At the PET-MAD-S 1.6 (machine-learned potential) level, Sc5Bi4S (space group #71) shows a lowest zone-centre optic mode frequency (negative when imaginary) of -55.16 1/cm.